Simulation summary

Formula & Theory & Remark & Reaction energy (each species adsorbed separately) [eV] \\
\hline
elementary step Ti(NH)Cl* → TiCl* + NH* on TiN(100) with mixed N/Ti termination & optB88-vdW//rev-vdW-DF2 & this method puts whole depositions too far uphill & 2.40 \\